{"compound": "La2NbO5", "space_group": "I4/m", "system": "Ta substituting for Nb, 1 in 4", "method": "HSE06", "substitution energy [eV]": -0.5}
{"compound": "Zr4PtCu", "space_group": "P4/mmm", "method": "r2SCAN", "lattice constant a [Å]": 3.309, "lattice constant c [Å]": 10.81}